crystal	space group	functional	result
Ca₃Si₂As₄	C2/c, monoclinic	r2SCAN	electron mass (along b) 0.24 m_e; electron mass (at 7° from a) 0.44 m_e; electron mass (at 7° from the normal to the ab plane) 3.9 m_e
K2SrCeTe4	P2/m	r2SCAN+rVV10	electron mass (along b) 11 m_e
Be₂SrBaCl₈	R-3, rhombohedral	r2SCAN+rVV10	electron mass (in the ab plane) 0.74 m_e; electron mass (along c) 2.1 m_e
C30H30Er2N2O16	P-1	r2SCAN+rVV10	electron mass (at 24° from the normal to the ac plane) 24 m_e
CuLiSe	Pnma, orthorhombic	r2SCAN	electron mass (along a) 0.18 m_e; electron mass (along b) 0.20 m_e; electron mass (along c) 0.29 m_e
TiMnBi₂O₆	Pm, monoclinic	r2SCAN+U	electron mass (along c) 0.40 m_e; electron mass (along b) 0.45 m_e; electron mass (normal to the bc plane) 0.51 m_e
CaGeTe₂	Pm, monoclinic	r2SCAN+rVV10	electron mass (along b) 0.16 m_e; electron mass (at 24° from a) 0.39 m_e; electron mass (at 10° from [101]) 0.73 m_e
InNiLiF₆	P4₂nm, tetragonal	r2SCAN+U	electron mass (in the ab plane) 0.61 m_e; electron mass (along c) 0.58 m_e
SnDyF₇	P2₁, monoclinic	r2SCAN	electron mass (at 5° from [10−1]) 0.74 m_e; electron mass (along b) 0.76 m_e; electron mass (at 13° from [101]) 0.88 m_e
Bi₂PaRb	R-3m, rhombohedral	r2SCAN+rVV10	electron mass (in the ab plane) 15 m_e; electron mass (along c) 14 m_e
InVMo2O8	P-3m1	r2SCAN+U	electron mass (in the ab plane) 15 m_e
C12H14O6	C2221	r2SCAN+rVV10	electron mass (along c) 7.9 m_e; electron mass (along a) 10 m_e; electron mass (along b) 40 m_e
K3Sc3NpTe8	R-3m	r2SCAN+rVV10	electron mass (in the ab plane) 2.4 m_e
Cu2HgI3Cl	Cm	r2SCAN+rVV10	electron mass (along b) 0.20 m_e; electron mass (at 19° from [10−1]) 0.21 m_e; electron mass (at 2° from [101]) 0.61 m_e
Na2Au2SeS	Amm2	r2SCAN	electron mass (along a) 0.40 m_e; electron mass (along b) 0.56 m_e; electron mass (along c) 0.63 m_e
OsMg₂BaH₈	P4₂/mmc, tetragonal	r2SCAN	electron mass (in the ab plane) 0.52 m_e; electron mass (along c) 1.7 m_e
YPSe₂S₂	P-1, triclinic	r2SCAN+rVV10	electron mass (at 15° from [1−10]) 0.68 m_e; electron mass (at 19° from [11−1]) 0.89 m_e; electron mass (at 23° from c) 2.4 m_e
MoCaKF₆	P-31c, trigonal	r2SCAN+U	electron mass (in the ab plane) 0.62 m_e; electron mass (along c) 0.61 m_e
V₄Bi₃GdO₁₆	C222, orthorhombic	r2SCAN	electron mass (along a) 0.83 m_e; electron mass (along b) 6.9 m_e
Tl₂CS₃	C2/c, monoclinic	r2SCAN+rVV10	electron mass (at 5° from the normal to the bc plane) 0.64 m_e; electron mass (along b) 0.74 m_e; electron mass (at 5° from c) 1.1 m_e
Mn₂Li₁₄S₉	P-3, trigonal	r2SCAN	electron mass (in the ab plane) 1.1 m_e; electron mass (along c) 1.3 m_e
AcYNa₂Se₄	P2/m, monoclinic	r2SCAN+rVV10	electron mass (at 6° from c) 0.45 m_e; electron mass (along b) 0.54 m_e; electron mass (at 6° from the normal to the bc plane) 0.82 m_e
ordered Mg₀.₅Hg₀.₅Se	C2/m, monoclinic	r2SCAN+rVV10	electron mass (at 10° from [101]) 0.17 m_e; electron mass (along b) 1.2 m_e; electron mass (at 5° from [10−1]) 1.4 m_e
PdZnPr₂O₆	P2₁/c, monoclinic	r2SCAN	electron mass (at 4° from the normal to the ab plane) 1.4 m_e; electron mass (along b) 1.4 m_e; electron mass (at 4° from a) 1.9 m_e
BiPbF₅	P1, triclinic	r2SCAN	electron mass (at 13° from [1−10]) 0.71 m_e; electron mass (at 6° from [11−1]) 1.5 m_e; electron mass (at 26° from [111]) 5.0 m_e
ReNa₂K₃O₆	C2/m, monoclinic	r2SCAN	electron mass (at 8° from the normal to the bc plane) 1.4 m_e; electron mass (along b) 1.6 m_e; electron mass (at 8° from c) 2.3 m_e
Na₂PtB₂O₆	R-3, rhombohedral	r2SCAN	electron mass (in the ab plane) 2.6 m_e; electron mass (along c) 2.5 m_e
K3Ba2PaO6	C2/m	r2SCAN	electron mass (along b) 5.5 m_e; electron mass (at 3° from a) 5.6 m_e; electron mass (at 3° from the normal to the ab plane) 14 m_e
C₂₈H₃₂MnN₁₀O₈	P-1, triclinic	r2SCAN+rVV10	electron mass (at 7° from b) 13 m_e; electron mass (at 10° from the normal to the ab plane) 27 m_e
CdB₂O₆H₄	C2/c, monoclinic	r2SCAN	electron mass (at 7° from the normal to the bc plane) 0.44 m_e; electron mass (along b) 0.56 m_e; electron mass (at 7° from c) 0.59 m_e
HfLi₂K₂Se₄	C2/m, monoclinic	r2SCAN	electron mass (along b) 0.22 m_e; electron mass (along c) 0.86 m_e
LaBiMn2O6	Pmc21	r2SCAN+U	electron mass (along a) 0.47 m_e; electron mass (along b) 3.2 m_e; electron mass (along c) 3.2 m_e